{"formula": "La2InGa", "sg": "P4/mmm", "case": "(110) surface, 5.4 Å film", "xc": "PET-OMat-S (machine-learned potential)", "surface energy [J m-2]": 0.71}
{"formula": "HfO2", "sg": "Pbcn", "case": "(001) surface, 10.4 Å film", "xc": "hybrid DFT (HSE06)", "theoretical band gap [eV]": 5.13, "lab value": "bulk HfO2 (monoclinic, P21/c): band gap = 5.8 eV"}
{"formula": "Ca2NBr", "sg": "R-3m", "case": "neutral N vacancy, 28-atom cell", "xc": "DFT (r2SCAN)", "remark": "doubtful: the moment doesn't fit the electron count, so bands are partly filled on this k-mesh", "total spin moment per cell [μB]": 0.549, "highest spin magnetic moment among all atomic sites [μB]": 0.018}
{"formula": "monoclinic InGa2AlS6", "sg": "C2/c", "xc": "SevenNet-l3i5+D3(BJ) (machine-learned potential)", "formation energy [eV/atom]": -0.84}
{"formula": "Cu3Au-type TiPt3(311)", "case": "t_film = 7.1 Å", "xc": "hybrid DFT (HSE06)", "theoretical band gap [eV]": 0.00}
{"formula": "rhombohedral PtPd2Te3Se3", "sg": "R3", "case": "atomically thin sheet, layer count 3", "xc": "DFT (LDA)", "theoretical band gap [eV]": 0.00}
{"formula": "tetragonal Mg3ZnO4(100)", "sg": "P4/nmm", "case": "t_film = 6.0 Å", "xc": "hybrid DFT (HSE06)", "E_vac − E_CBM [eV]": 2.71}
{"formula": "rhombohedral CaLaAsSe(11-20)", "sg": "R3m", "case": "t_film = 8.6 Å", "xc": "DFT-PBEsol", "ionization energy [eV]": 3.84}